First-principles data

Compound  Functional  Remark  Result
PbSnO3/CaSnO3 heterostructure on a (001) PrScO3 substrate  a dielectric-dependent hybrid + SOC  -  band offset VBM(PbSnO3) − VBM(CaSnO3) 1.327 eV; calculated Eg(PbSnO3) 3.028 eV; calculated Eg(CaSnO3) 4.611 eV
In0.25Ga0.75N/GaN heterostructure on a (0001) GaN substrate  HSE06 + SOC  this method failed a lab check: barrier for holes  band offset VBM(In0.25Ga0.75N) − VBM(GaN) 0.271 eV
GaAs0.0625P0.75Sb0.1875/Ge heterostructure on a (110) Ge substrate  HSE06 + SOC  -  band offset VBM(GaAs0.0625P0.75Sb0.1875) − VBM(Ge) -0.570 eV; calculated Eg(GaAs0.0625P0.75Sb0.1875) 1.539 eV; calculated Eg(Ge) 0.716 eV
Zn0.25Cd0.75S0.8125Se0.1875/In0.9375Al0.0625P heterostructure on a (110) InP substrate  HSE06 + SOC  -  band offset VBM(Zn0.25Cd0.75S0.8125Se0.1875) − VBM(In0.9375Al0.0625P) -0.769 eV; calculated Eg(Zn0.25Cd0.75S0.8125Se0.1875) 1.976 eV; calculated Eg(In0.9375Al0.0625P) 1.468 eV
AlP0.875Sb0.125/Cd0.125Mg0.875S0.875Te0.125 heterostructure on a (110) Ge substrate  HSE06 + SOC  -  band offset VBM(AlP0.875Sb0.125) − VBM(Cd0.125Mg0.875S0.875Te0.125) 1.274 eV; calculated Eg(AlP0.875Sb0.125) 1.684 eV; calculated Eg(Cd0.125Mg0.875S0.875Te0.125) 3.190 eV
ZnTe/InAs heterostructure on a (110) GaSb substrate  HSE06 + SOC  -  band offset VBM(ZnTe) − VBM(InAs) -0.130 eV; calculated Eg(ZnTe) 1.953 eV; calculated Eg(InAs) 0.253 eV
Sr0.5Pb0.5Zr0.25Sn0.75O3/Sr0.5Pb0.5ZrO3 heterostructure on a (001) Sr0.5Pb0.5ZrO3 substrate  a dielectric-dependent hybrid + SOC  -  band offset VBM(Sr0.5Pb0.5Zr0.25Sn0.75O3) − VBM(Sr0.5Pb0.5ZrO3) -0.347 eV; calculated Eg(Sr0.5Pb0.5Zr0.25Sn0.75O3) 4.266 eV; calculated Eg(Sr0.5Pb0.5ZrO3) 4.310 eV
Ge/Zn0.5Cd0.25Mg0.25S0.6875Se0.3125 on Ge(110)  HSE06 + SOC  -  band offset VBM(Ge) − VBM(Zn0.5Cd0.25Mg0.25S0.6875Se0.3125) 2.064 eV; calculated Eg(Ge) 0.716 eV; calculated Eg(Zn0.5Cd0.25Mg0.25S0.6875Se0.3125) 2.770 eV